Computed values

compound	symmetry	case	theory	remark	result
hexagonal ordered W0.5Mo0.5S2	P-6m2	ε_[0001] = +1.2%, uniaxial	optB88-vdW	-	total energy per atom referenced to zero strain 0.404 meV per atom; uniaxial tensile stress (negative in compression) 0.558 GPa
rhombohedral ordered Sn0.4Ge0.2Si0.4	R3m	(0001) in-plane biaxial strain of -2%	PBEsol	-	unit-cell edge length a 4.110 Å; c 51.94 Å; mass per unit volume 4.803 g/cc; mean nearest-neighbour distance 2.504 Å; minimum first-shell coordination distance d_min of Ge 2.380 Å; maximum first-shell bond length around germanium 2.652 Å
V2CoNiSi2	R3m	-	LDA	-	magnetic moment per atom 0.0 μB per atom
trigonal InGa2P3	P3m1	(0001) in-plane biaxial strain of +0.5%	GW (G₀W₀@LDA)	-	calculated energy gap 1.6 eV
orthorhombic SrPbHfTiO6	Pmm2	ε_[100] = -3.6%, uniaxial	PBEsol	-	m_h* (harmonic average over directions) 0.505 m_e; total energy per atom referenced to zero strain 12.38 meV per atom; uniaxial tensile stress (negative in compression) -8.194 GPa
hcp Ag	P63/mmc	+2.4% biaxial strain in the (10-10) plane, other dimensions held	PET-OMat-S (machine-learned potential)	without LO-TO splitting	top zone-centre optical mode 133 cm^-1
berlinite AlPO4	P3121	+3.6% shear strain between [1-100] and [11-20]	PBE	-	mean nearest-neighbour distance 1.574 Å; minimum first-shell coordination distance d_min of P 1.538 Å; maximum first-shell bond length around phosphorus 1.541 Å
cubic ZnTiIr2	Fm-3m	(111) in-plane biaxial strain of -1.6%	PW91	doubtful	electronic density of states near the Fermi level (within about 0.2 eV) 0.100 states/eV per atom